Calculated properties

r2SCAN+rVV10 gives the Fm-3m HfO2(111)/P-3m1 Pd3P2S8(0001) interface a work of separation of 0.113 J/m², a shortest distance across of 2.96 Å and an interface dipole of -0.0381 eV.
r2SCAN+rVV10 predicts that I23 Bi12GeO20(110) on I23 Bi12SiO20(110) has a work of separation of 1.55 J/m², a shortest distance across of 2.21 Å and an interface dipole of -0.00727 eV.